DFT results

When HfCp(NMe2)3 adsorbed on hydroxylated monoclinic HfO2(001), with 7.6 bridging OH per nm² (not dissociated, surface concentration 0.95E14 cm-2) is calculated with ωB97M-V//r2SCAN+rVV10 (remark: not checked against measurements; partly dissociated, with a bond stretched by over 18%; at best metastable, as a reacted form is lower in r2SCAN+rVV10), the E_ads (negative for stable adsorption) is -1.56 eV.

When the SiH₄/CoSi(100) adsorption system (Co/Si-terminated, 3.4 CH₂CHCH₂/nm² preadsorbed) (simulation cell of 1.17 nm² in the surface plane) is calculated with RPBE//rev-vdW-DF2 (remark: the same calculation in rev-vdW-DF2 missed its lab check on clean surfaces; the layer rearranges into a higher form than its reference, and a lower one may exist; it may split as it lands), the adsorption energy (negative values indicate binding) is 0.23 eV and the E_ads − E_ads(clean surface), positive if weaker is 0.74 eV.

We ran HSE06-D3//r2SCAN+rVV10 on W(CO)6 adsorbed on bare GaN(10-10) (coverage 1.01 per nm², intact) (remark: not checked against measurements; at best metastable, as a reacted form is lower in r2SCAN+rVV10) and found that its E_ads (negative for stable adsorption) is -2.35 eV.

When SiH3(NMe2) adsorbed on Cu(100), with half a layer of Cl in fourfold hollows (c(2×2)) (not dissociated, surface concentration 0.99E14 cm-2) is calculated with r2SCAN+rVV10 (remark: not checked against measurements), the E_ads (negative for stable adsorption) is -0.38 eV.

When adsorbed SiH₃CH₃ on tetragonal MoSi₂(112) (Si termination, 6.5 Br/nm² preadsorbed) (simulation cell of 1.24 nm² in the surface plane) is calculated with r2SCAN+rVV10//rev-vdW-DF2 (remark: the same calculation in rev-vdW-DF2 missed its lab check on clean surfaces; the surface itself rearranges; the layer has a lower arrangement that the search missed), the adsorption energy (negative values indicate binding) is -0.31 eV and the E_ads − E_ads(clean surface), positive if weaker is 0.00 eV.

We ran r2SCAN+rVV10 on CH₄ on pristine WC(0001) with an outermost W layer (not dissociated, surface concentration 1.14E14 cm-2) (remark: this method missed its lab check) and found that its E_ads (negative for stable adsorption) is -0.16 eV.

When RuF₅ adsorbed on the Al-terminated RuAl(100) surface pre-covered by 22.3 Ru nm⁻² (simulation cell of 1.07 nm² in the surface plane) is calculated with r2SCAN+rVV10//rev-vdW-DF2 (remark: the same calculation in rev-vdW-DF2 missed its lab check on clean surfaces; the layer rearranges into a lower form than its reference; an adsorbed state may be short-lived; it may split as it lands; the layer has a lower arrangement that the search missed; the layer is metastable), the adsorption energy (negative values indicate binding) is -6.40 eV and the E_ads − E_ads(clean surface), positive if weaker is 2.81 eV.

We ran RPBE//rev-vdW-DF2 on AlI3 adsorbed on Al/Rh-terminated RhAl(110) precovered with 3.0 CH2CHCH2 per nm² (1.01 nm² cell) (remark: the same calculation in rev-vdW-DF2 missed its lab check on clean surfaces) and found that its adsorption energy (negative values indicate binding) is -0.38 eV.

When Rh(EtCp)(CO)2 adsorbed on Rh(111) precovered with 1.3 (EtCp) per nm² (1.57 nm² cell) is calculated with rev-vdW-DF2 (remark: this method missed its lab check on clean surfaces), the adsorption energy (negative values indicate binding) is -3.44 eV.

When CO2 adsorbed on bare Pd(111) (coverage 0.95 per nm², intact) is calculated with vdW-DF2 (remark: the same calculation in r2SCAN+rVV10 missed its lab check), the E_ads (negative for stable adsorption) is -0.18 eV.

We ran optB88-vdW//rev-vdW-DF2 on Pt(CH2CHCH2)2 adsorbed on Si-terminated PtSi(011) (axes b < a < c) precovered with 3.8 CH2CHCH2 per nm² (simulation cell of 1.58 nm² in the surface plane) (remark: the same calculation in rev-vdW-DF2 missed its lab check on clean surfaces; the layer rearranges into a higher form than its reference, and a lower one may exist) and found that its adsorption energy (negative values indicate binding) is -2.79 eV and its E_ads − E_ads(clean surface), positive if weaker is 1.15 eV.

When CoCp2 adsorbed on Si(110), with one H on each top Si atom (coverage 0.80 per nm², intact) is calculated with RPBE-D3//r2SCAN+rVV10 (remark: not checked against measurements), the E_ads (negative for stable adsorption) is -0.35 eV.

We ran RPBE-D3//r2SCAN+rVV10 on EtSH adsorbed on bare InAs(110) (coverage 0.64 per nm², intact) (remark: the same calculation in r2SCAN+rVV10 missed its lab check) and found that its E_ads (negative for stable adsorption) is -0.81 eV.

We ran RPBE//rev-vdW-DF2 on Cu(dmap)2 adsorbed on Al-terminated θ-CuAl2(001) precovered with 10.9 O per nm² (1.83 nm² cell, dmap: 1-dimethylamino-2-propoxide) (remark: the same calculation in rev-vdW-DF2 missed its lab check on clean surfaces; the surface itself rearranges; the layer rearranges into a higher form than its reference, and a lower one may exist; an adsorbed state may be short-lived; it may split as it lands; the layer has a lower arrangement that the search missed) and found that its adsorption energy (negative values indicate binding) is -1.70 eV.

We ran RPBE//rev-vdW-DF2 on atomic I coadsorbed with a pre-existing Cl adlayer (7.8 atoms nm⁻²) on Si-terminated NiSi₂(111) (simulation cell of 1.15 nm² in the surface plane) (remark: the same calculation in rev-vdW-DF2 missed its lab check on clean surfaces; the surface itself rearranges; the layer rearranges into a higher form than its reference, and a lower one may exist) and found that its adsorption energy (negative values indicate binding) is 0.05 eV and its E_ads − E_ads(clean surface), positive if weaker is 2.12 eV.

We ran rev-vdW-DF2 on Ni-terminated δ-Ni₂Si(100) (axes b < a < c) precovered with 5.7 CO per nm² with adsorbed atomic I (simulation cell of 1.05 nm² in the surface plane) (remark: this method missed its lab check on clean surfaces; the layer rearranges into a higher form than its reference, and a lower one may exist) and found that its adsorption energy (negative values indicate binding) is -2.53 eV and its E_ads − E_ads(clean surface), positive if weaker is 0.58 eV.

When SiCl₂I₂* on Co/Si-terminated CoSi₂(110) is calculated with RPBE//rev-vdW-DF2 (remark: the same calculation in rev-vdW-DF2 missed its lab check), the adsorption energy (negative values indicate binding) is 0.08 eV and the E_form using HCl, SiH₄, HI and H₂ gases as references is -2.42 eV.

We ran r2SCAN+rVV10//rev-vdW-DF2 on BH3 adsorbed on Mo(110) precovered with 2.7 N(CH3)2 per nm² (1.12 nm² cell) (remark: the same calculation in rev-vdW-DF2 missed its lab check on clean surfaces) and found that its adsorption energy (negative values indicate binding) is -3.25 eV and its E_ads − E_ads(clean surface), positive if weaker is -0.07 eV.

We ran ωB97M-V//r2SCAN+rVV10 on F2 adsorbed on α-cristobalite SiO2(101) with 4.9 F per nm² (coverage 0.61 per nm², intact) (remark: not checked against measurements) and found that its E_ads (negative for stable adsorption) is -0.14 eV.

We ran r2SCAN+rVV10 on CO/4H-SiC(112̄0) (bare) (not dissociated, surface concentration 0.93E14 cm-2) (remark: this method missed its lab check) and found that its E_ads (negative for stable adsorption) is -1.39 eV.

When HCOOH adsorbed on Ru(0001) with a precoverage of 2.0 CH₂CHCHCH₂ nm⁻² (simulation cell of 1.02 nm² in the surface plane) is calculated with r2SCAN+rVV10//rev-vdW-DF2 (remark: the same calculation in rev-vdW-DF2 missed its lab check on clean surfaces), the adsorption energy (negative values indicate binding) is -0.98 eV and the E_ads − E_ads(clean surface), positive if weaker is 0.04 eV.

When WF₆/TiO₂-terminated tetragonal SrTiO₃(001) (clean) (not dissociated, surface concentration 0.83E14 cm-2) is calculated with RPBE-D3//r2SCAN+rVV10 (remark: not checked against measurements; the real surface's reconstruction is left out; at best metastable, as a reacted form is lower in r2SCAN+rVV10), the E_ads (negative for stable adsorption) is -1.64 eV.

When adsorbed WO₂ on tetragonal WSi₂(112) (Si termination, 12.1 O/nm² preadsorbed) (simulation cell of 1.24 nm² in the surface plane) is calculated with rev-vdW-DF2 (remark: this method missed its lab check on clean surfaces; the surface itself rearranges; the layer rearranges into a higher form than its reference, and a lower one may exist; an adsorbed state may be short-lived; may include a further rebuilding of the surface), the adsorption energy (negative values indicate binding) is -4.89 eV.

We ran RPBE-D3//r2SCAN+rVV10 on acetylacetone (enol) adsorbed on bare amorphous Al2O3 (not dissociated, surface concentration 0.90E14 cm-2) (remark: not checked against measurements; one small patch, and a learned potential made the glass; at best metastable, as a reacted form is lower in r2SCAN+rVV10) and found that its E_ads (negative for stable adsorption) is -1.63 eV.

We ran r2SCAN+rVV10 on SiH2(NHtBu)2 adsorbed on bare Ti(0001) (not dissociated, surface concentration 0.64E14 cm-2) (remark: this method missed its lab check; the slab's magnetism is unchecked; the slab's magnetism is probably much exaggerated; at best metastable, as a reacted form is lower in r2SCAN+rVV10) and found that its E_ads (negative for stable adsorption) is -2.85 eV.

When NO* on Hf/N-terminated HfN(100) is calculated with optB88-vdW//rev-vdW-DF2 (remark: the same calculation in rev-vdW-DF2 missed its lab check), the adsorption energy (negative values indicate binding) is -3.13 eV and the formation energy E_f with respect to gaseous NH₃, H₂O and H₂ is 0.96 eV.

When CO adsorbed on H-terminated diamond(111) (one H per surface C) (not dissociated, surface concentration 1.14E14 cm-2) is calculated with ωB97M-V//r2SCAN+rVV10 (remark: not checked against measurements), the E_ads (negative for stable adsorption) is -0.11 eV.

We ran HSE06-D3//r2SCAN+rVV10 on GeH₄ adsorption on clean P4_2/mnm TiO₂(110) (not dissociated, surface concentration 0.87E14 cm-2) (remark: not checked against measurements; depends on the slab's thickness; at best metastable, as a reacted form is lower in r2SCAN+rVV10) and found that its E_ads (negative for stable adsorption) is -0.58 eV.

We ran ωB97M-V//r2SCAN+rVV10 on ZrCl4 adsorbed on Ge(111), with one H on each top Ge atom (coverage 0.80 per nm², intact) (remark: not checked against measurements) and found that its E_ads (negative for stable adsorption) is -0.50 eV.

We ran r2SCAN+rVV10 on Ru(EtCp)2 adsorbed on fluorinated rutile SnO2(110), with 4.7 terminal F and 4.7 bridging F per nm² (not dissociated, surface concentration 0.78E14 cm-2) (remark: not checked against measurements; the gap nearly closes, so it's sensitive to the cell and method; depends on the slab's thickness) and found that its E_ads (negative for stable adsorption) is -1.78 eV.

When hexafluorobutadiene adsorbed on Si0.5Ge0.5(100), with OH on each dimer's Si and H on its Ge, on alternate sides of the row (not dissociated, surface concentration 0.82E14 cm-2) is calculated with rev-vdW-DF2//r2SCAN+rVV10 (remark: not checked against measurements; one random arrangement of the alloy; at best metastable, as a reacted form is lower in r2SCAN+rVV10), the E_ads (negative for stable adsorption) is -0.39 eV.

We ran rev-vdW-DF2//r2SCAN+rVV10 on CH₄ on the bare GaP(110) surface (not dissociated, surface concentration 0.80E14 cm-2) (remark: the same calculation in r2SCAN+rVV10 missed its lab check) and found that its E_ads (negative for stable adsorption) is -0.15 eV.